Relaxed structures from a DFT study of an ordered monolayer of the phosphonic acid C4H11O3P (R-PO(OH)2 → RPO3* + H2, R = butyl) on bare Ta(110)

They can include metastable forms, forms that only their symmetry keeps from distorting, and reference structures, such as a clean host or a free molecule. Many lattices were held, and may come from another functional. Learned potentials proposed many of the starting structures, and made any amorphous part.

A slab (8 C, 18 H, 6 O, 2 P and 20 Ta atoms), relaxed in rev-vdW-DF2 with the first 10 atoms held:
54
Lattice="-6.6556 2.6893 0 -0.9508 -5.3786 0 0 0 36" pbc="T T F"
Ta -2.852 -4.034 1
Ta -6.656 -1.345 1
Ta -3.803 -1.345 1
Ta -0.951 -1.345 1
Ta -4.754 1.345 1
Ta -4.754 -2.689 3.329
Ta -1.902 -2.689 3.329
Ta -5.705 0 3.329
Ta -2.852 0 3.329
Ta 0 0 3.329
Ta -2.817 -4.021 5.617
Ta -3.849 -1.385 5.606
Ta -0.94 -1.354 5.649
Ta -6.661 -1.331 5.694
Ta -4.736 1.355 5.692
Ta -2.777 -0.133 7.69
Ta -0.998 -5.343 7.974
Ta -1.934 -2.734 8.045
Ta -4.827 -2.602 8.109
Ta -5.628 0.1 8.077
O -3.283 -3.089 9.75
O -0.566 -2.44 9.707
O -2.637 -0.281 9.841
O -4.596 1.342 9.796
O -5.307 -1.287 9.869
O -0.997 -4.925 10.147
P -3.145 1.07 10.326
P -6.739 -1.052 10.45
H -0.379 -1.225 12.087
C -3.008 1.046 12.121
C -6.651 -0.666 12.214
H -2.87 -4.405 12.297
H -3.434 0.077 12.441
H -4.194 -2.221 12.463
H -1.813 -2.173 12.457
H -5.58 -0.567 12.452
H -5.666 -3.172 12.71
C -0.732 -2.092 12.674
H -7.017 -1.549 12.764
C -4.576 -3.169 12.884
C -0.491 -1.89 14.175
H -0.865 0.256 14.267
C -4.288 -3.228 14.387
H -6.058 0.877 14.354
H -3.195 -3.201 14.545
H -2.284 -0.742 14.634
H -0.815 -2.796 14.721
H -4.633 -1.114 14.81
C -1.193 -0.672 14.762
H -3.674 1.176 14.785
H -6.047 -2.148 15.101
C -4.949 -2.103 15.18
H -0.988 -0.566 15.839
H -4.687 -2.158 16.248

A slab (8 C, 18 H, 6 O, 2 P and 20 Ta atoms), relaxed in rev-vdW-DF2 with the first 10 atoms held:
54
Lattice="-6.6556 2.6893 0 -0.9508 -5.3786 0 0 0 36" pbc="T T F"
Ta -2.852 -4.034 1
Ta -6.656 -1.345 1
Ta -3.803 -1.345 1
Ta -0.951 -1.345 1
Ta -4.754 1.345 1
Ta -4.754 -2.689 3.329
Ta -1.902 -2.689 3.329
Ta -5.705 0 3.329
Ta -2.852 0 3.329
Ta 0 0 3.329
Ta -2.852 -4.009 5.631
Ta -6.645 -1.324 5.612
Ta -3.806 -1.355 5.67
Ta -0.974 -1.344 5.657
Ta -4.765 1.322 5.673
Ta -0.984 -5.276 7.831
Ta -2.813 0.001 7.871
Ta -4.817 -2.727 8.014
Ta -1.868 -2.669 8.087
Ta -5.72 -0.118 8.063
O -5.256 1.571 9.381
O -3.344 -2.793 9.672
O -0.714 -2.223 9.936
O -5.271 -1.294 9.996
O -2.977 -0.252 10.032
O -1.383 -4.994 10.053
P -3.793 -1.479 10.43
P -6.532 1.698 10.361
H -2.496 -2.379 12.107
H -4.987 1.222 12.074
C -6.041 1.546 12.09
C -3.497 -1.907 12.16
H -4.199 -2.716 12.429
H -6.61 -1.723 12.381
H -6.625 0.718 12.531
H -2.953 0.091 12.777
H -1.558 -4.922 12.901
C -7.151 -2.537 12.897
C -3.506 -0.776 13.187
H -4.541 -0.438 13.364
H -5.58 -2.999 14.312
C -6.644 -2.7 14.333
H -1.835 -1.502 14.343
C -2.881 -1.192 14.52
H -6.27 -0.586 14.725
H -6.23 1.842 14.819
H -3.403 -2.087 14.907
C -6.807 -1.437 15.176
H -2.437 0.834 15.184
H -1.211 -3.84 15.261
C -2.927 -0.078 15.564
H -3.967 0.186 15.817
H -6.415 -1.576 16.196
H -2.418 -0.37 16.495

A slab (8 C, 18 H, 6 O, 2 P and 20 Ta atoms), relaxed in rev-vdW-DF2 with the first 10 atoms held:
54
Lattice="-6.6556 2.6893 0 -0.9508 -5.3786 0 0 0 36" pbc="T T F"
Ta -2.852 -4.034 1
Ta -6.656 -1.345 1
Ta -3.803 -1.345 1
Ta -0.951 -1.345 1
Ta -4.754 1.345 1
Ta -4.754 -2.689 3.329
Ta -1.902 -2.689 3.329
Ta -5.705 0 3.329
Ta -2.852 0 3.329
Ta 0 0 3.329
Ta -2.791 -3.995 5.63
Ta -3.845 -1.377 5.589
Ta -0.936 -1.355 5.666
Ta -6.663 -1.35 5.713
Ta -4.762 1.356 5.663
Ta -2.847 -0.056 7.642
Ta -4.758 -2.652 7.984
Ta -5.64 0.065 8.024
Ta -0.039 -0.017 8.054
Ta -1.864 -2.703 8.189
O -3.917 0.995 9.442
O -1.903 -0.492 9.568
O -6.893 0.009 9.82
O -4.912 -1.463 9.857
O -2.716 -3.325 10.165
O -7.162 -2.535 10.186
P -2.563 0.759 10.259
P -6.328 -1.297 10.491
H -3.294 -0.663 11.999
C -2.823 0.336 11.982
H -1.597 -2.784 12.314
C -6.3 -1.055 12.282
H -1.801 0.215 12.389
H -4.64 1.441 12.351
H -6.906 1.012 12.549
H -4.112 -2.998 12.587
H -5.271 -0.833 12.604
H -6.558 -2.039 12.704
C -0.618 -2.686 12.818
C -3.615 1.387 12.763
C -0.78 -2.828 14.334
C -3.657 1.101 14.266
H -4.078 0.093 14.436
H -2.678 -1.776 14.481
H -1.192 -3.831 14.555
H -3.574 -4.317 14.651
H -5.508 2.161 14.742
H -1.258 -0.755 14.782
H -6.442 -0.113 14.819
H -4.991 -2.238 14.947
C -1.678 -1.76 14.944
C -5.407 -3.252 15.067
H -1.805 -1.898 16.03
H -5.399 -3.49 16.142

A slab (4 C, 9 H, 3 O, 1 P and 12 Ta atoms), relaxed in rev-vdW-DF2 with the first 6 atoms held:
29
Lattice="4.754 2.6893 0 -3.8032 2.6893 0 0 0 36" pbc="T T F"
Ta -1.902 1.345 1
Ta 0.951 1.345 1
Ta 0 4.034 1
Ta 0 0 3.329
Ta -0.951 2.689 3.329
Ta 1.902 2.689 3.329
Ta 0.942 1.337 5.625
Ta 0.003 4.046 5.623
Ta 2.853 4.031 5.649
Ta -0.947 2.725 8.039
Ta 0.957 5.369 8.033
Ta 1.869 2.672 8.059
O -0.14 0.109 10.081
O -1.157 2.422 10.072
O 2.093 2.98 10.084
P -1.341 0.96 10.575
C -1.33 0.966 12.369
H 0.828 1.179 12.455
H 3.333 2.597 12.676
H -0.053 2.682 12.713
H 2.51 4.173 12.712
C -0.063 1.603 12.955
C 0.037 1.395 14.468
H 2.202 1.614 14.623
H 0.031 0.31 14.684
H 1.302 3.12 14.905
H -0.866 1.805 14.958
C 1.287 2.03 15.076
H 1.343 1.86 16.162

A slab (4 C, 9 H, 3 O, 1 P and 12 Ta atoms), relaxed in rev-vdW-DF2 with the first 6 atoms held:
29
Lattice="4.754 2.6893 0 -3.8032 2.6893 0 0 0 36" pbc="T T F"
Ta -1.902 1.345 1
Ta 0.951 1.345 1
Ta 0 4.034 1
Ta 0 0 3.329
Ta -0.951 2.689 3.329
Ta 1.902 2.689 3.329
Ta -1.879 1.369 5.616
Ta 0.939 1.331 5.672
Ta -0.002 4.015 5.672
Ta 1.947 2.717 7.772
Ta -1.052 2.678 8.038
Ta 4.694 2.68 8.02
O 0.685 3.496 9.462
O -0.481 1.307 9.898
O 2.075 1.453 9.892
P 0.766 2.147 10.295
H 1.898 4.363 11.917
C 0.699 2.561 12.039
H -0.275 3.067 12.175
H 2.813 2.929 12.377
C 1.849 3.446 12.535
H 0.652 1.61 12.601
H -1.862 2.93 14.007
C 1.671 3.808 14.013
H 0.703 4.329 14.142
H -0.983 1.467 14.498
C -1.954 1.985 14.568
H 1.593 2.879 14.609
H -2.122 2.239 15.626

A slab (4 C, 9 H, 3 O, 1 P and 12 Ta atoms), relaxed in rev-vdW-DF2 with the first 6 atoms held:
29
Lattice="4.754 2.6893 0 -3.8032 2.6893 0 0 0 36" pbc="T T F"
Ta -1.902 1.345 1
Ta 0.951 1.345 1
Ta 0 4.034 1
Ta 0 0 3.329
Ta -0.951 2.689 3.329
Ta 1.902 2.689 3.329
Ta -0.015 4.007 5.608
Ta -1.891 1.354 5.68
Ta 0.958 1.363 5.673
Ta 0.92 5.324 7.778
Ta 1.897 2.748 8.022
Ta -0.956 2.813 8.014
O 3.569 3.445 9.61
O -2.53 2.983 9.698
O 0.441 2.69 9.905
P 0.159 1.207 10.275
C 0.127 0.982 12.058
H -1.509 3.777 12.174
H 0.949 5.276 12.229
H -0.766 1.491 12.461
H 1.474 2.598 12.572
C 1.418 1.502 12.709
C 1.507 1.155 14.197
H -2.331 2.745 14.316
H -0.125 4 14.368
H 0.613 1.543 14.719
H 2.809 2.807 14.776
C 2.77 1.707 14.855
H -0.984 4.136 15.923

A slab (8 C, 18 H, 6 O, 2 P and 28 Ta atoms), relaxed in rev-vdW-DF2 with the first 14 atoms held:
62
Lattice="-9.5081 2.6893 0 -0.9508 -5.3786 0 0 0 36" pbc="T T F"
Ta -2.852 -4.034 1
Ta -9.508 -1.345 1
Ta -6.656 -1.345 1
Ta -3.803 -1.345 1
Ta -0.951 -1.345 1
Ta -7.606 1.345 1
Ta -4.754 1.345 1
Ta -7.606 -2.689 3.329
Ta -4.754 -2.689 3.329
Ta -1.902 -2.689 3.329
Ta -8.557 0 3.329
Ta -5.705 0 3.329
Ta -2.852 0 3.329
Ta 0 0 3.329
Ta -2.871 -4.037 5.64
Ta -6.642 -1.363 5.598
Ta -9.523 -1.324 5.605
Ta -3.786 -1.344 5.645
Ta -0.952 -1.324 5.7
Ta -7.606 1.346 5.687
Ta -4.75 1.327 5.703
Ta -7.535 -2.62 7.912
Ta -8.628 -0.053 7.927
Ta -5.816 -0.119 7.936
Ta -4.692 -2.665 7.986
Ta -1.958 -2.724 7.964
Ta -10.35 -2.577 7.95
Ta -2.852 0.001 7.986
O -6.229 1.426 9.596
O -4.313 -0.117 9.7
O -1.399 0.077 9.688
O -8.958 1.258 9.663
O -4.857 -3.007 10.137
O -1.783 -2.411 10.097
P -0.847 -1.235 10.362
P -4.863 1.204 10.354
H -7.131 -0.064 11.604
H -5.812 -1.127 12.1
C -0.586 -0.955 12.118
C -5.284 0.974 12.079
H -1.068 -5.336 12.187
H -2.512 -3.005 12.317
C -6.294 -0.157 12.32
H -6.661 -3.434 12.39
H -2.688 -0.509 12.429
H -9.349 0.996 12.462
H -4.357 0.828 12.659
C -1.874 -1.039 12.956
C -2.318 -2.473 13.264
H -8.581 -1.357 13.309
H -4.42 -2.045 13.637
H -1.486 -3.001 13.77
C -6.834 -0.122 13.754
H -1.71 -0.496 13.904
H -7.355 0.841 13.911
H -7.244 -2.239 14.083
C -7.782 -1.278 14.068
C -3.562 -2.509 14.15
H -3.847 -3.541 14.41
H -5.991 -0.13 14.47
H -3.401 -1.962 15.095
H -8.26 -1.155 15.052

A slab (8 C, 18 H, 6 O, 2 P and 28 Ta atoms), relaxed in rev-vdW-DF2 with the first 14 atoms held:
62
Lattice="-9.5081 2.6893 0 -0.9508 -5.3786 0 0 0 36" pbc="T T F"
Ta -2.852 -4.034 1
Ta -9.508 -1.345 1
Ta -6.656 -1.345 1
Ta -3.803 -1.345 1
Ta -0.951 -1.345 1
Ta -7.606 1.345 1
Ta -4.754 1.345 1
Ta -7.606 -2.689 3.329
Ta -4.754 -2.689 3.329
Ta -1.902 -2.689 3.329
Ta -8.557 0 3.329
Ta -5.705 0 3.329
Ta -2.852 0 3.329
Ta 0 0 3.329
Ta -5.694 -4.021 5.613
Ta -2.873 -4.029 5.618
Ta -9.523 -1.374 5.585
Ta -6.628 -1.338 5.652
Ta -3.791 -1.344 5.681
Ta -0.976 -1.349 5.684
Ta -7.607 1.328 5.707
Ta -0.96 -5.338 7.886
Ta -8.682 -0.163 7.898
Ta -5.666 0.043 7.854
Ta -7.526 -2.663 7.994
Ta -1.983 -2.797 8.094
Ta -4.778 -2.718 8.068
Ta -2.834 0.085 8.089
O -7.107 -0.099 9.566
O -9.085 1.372 9.561
O -7.753 -3 10.123
O -4.654 -2.271 10.11
O -3.109 -0.226 10.115
O -2.118 -2.569 10.163
P -7.708 1.163 10.306
P -3.307 -1.686 10.626
H -9.808 -0.372 11.601
C -8.036 0.819 12.026
H -8.388 -1.316 12.079
H -5.456 -3.465 12.34
C -8.947 -0.388 12.293
C -3.296 -1.606 12.434
H -8.504 1.747 12.403
H -5.388 -0.996 12.535
H -7.063 0.721 12.535
H -2.73 -0.687 12.67
H -2.697 -2.459 12.793
C -4.671 -1.603 13.119
H -1.595 -4.428 13.336
C -5.239 -3.011 13.325
H -7.301 -2.433 13.731
C -9.454 -0.363 13.74
H -4.46 -3.638 13.8
H -0.522 -2.121 13.891
C -0.817 -4.256 14.1
H -4.568 -1.112 14.104
C -6.485 -3 14.208
H -9.723 -2.486 14.176
H -8.597 -0.305 14.438
H -5.903 1.36 14.41
H -1.319 -4.116 15.07
H -6.275 -2.526 15.182

A slab (8 C, 18 H, 6 O, 2 P and 28 Ta atoms), relaxed in rev-vdW-DF2 with the first 14 atoms held:
62
Lattice="-9.5081 2.6893 0 -0.9508 -5.3786 0 0 0 36" pbc="T T F"
Ta -2.852 -4.034 1
Ta -9.508 -1.345 1
Ta -6.656 -1.345 1
Ta -3.803 -1.345 1
Ta -0.951 -1.345 1
Ta -7.606 1.345 1
Ta -4.754 1.345 1
Ta -7.606 -2.689 3.329
Ta -4.754 -2.689 3.329
Ta -1.902 -2.689 3.329
Ta -8.557 0 3.329
Ta -5.705 0 3.329
Ta -2.852 0 3.329
Ta 0 0 3.329
Ta -9.521 -1.351 5.637
Ta -6.678 -1.339 5.631
Ta -3.786 -1.343 5.602
Ta -0.922 -1.337 5.647
Ta -4.776 1.33 5.629
Ta -2.832 -4.043 5.675
Ta -7.612 1.35 5.671
Ta -4.754 -2.669 7.698
Ta -8.59 -0.032 8.047
Ta -10.434 -2.676 8.064
Ta -7.571 -2.649 8.092
Ta -1.892 -2.639 8.071
Ta -5.696 -0.07 8.059
Ta -2.893 -0.038 8.059
O -1.15 -5.234 10.118
O -7.752 -3.006 10.109
O -2.181 -2.906 10.1
O -5.817 0.036 10.117
O -8.346 0.291 10.072
O -2.732 0.391 10.064
P -2.35 -4.375 10.592
P -7.013 0.907 10.596
C -2.412 -4.381 12.385
C -7.08 0.917 12.388
H -0.918 -1.089 12.637
H -8.296 -0.865 12.578
H -2.658 -0.797 12.579
H -1.456 -3.955 12.74
H -3.21 -3.678 12.68
H -6.56 -1.167 12.684
H -6.121 1.331 12.746
H -7.871 1.637 12.666
C -7.354 -0.464 12.996
C -1.709 -0.396 12.979
C -7.436 -0.41 14.524
C -1.754 -0.361 14.509
H -8.734 -2.142 14.787
H -3.011 -2.12 14.797
H -8.202 0.332 14.819
H -2.527 0.363 14.83
H -6.999 -2.517 14.894
H -1.266 -2.46 14.855
H -6.478 -0.033 14.927
H -0.794 0.032 14.893
C -2.039 -1.724 15.134
C -7.764 -1.764 15.15
H -7.819 -1.702 16.248
H -2.063 -1.667 16.233
